DFT results

GaHf<sub>3</sub>N<sub>2</sub> in P6<sub>3</sub>/mmc, C on the N site (CN), 1 in 16 / GGA-PBEsol / substitution energy: 1.5 eV
Cd<sub>2</sub>MgS<sub>7</sub>Zn<sub>4</sub> in Cm, As on the S site (AsS) (site 6 of 7), 1 in 14 / GGA-PBEsol / substitution energy: 2.6 eV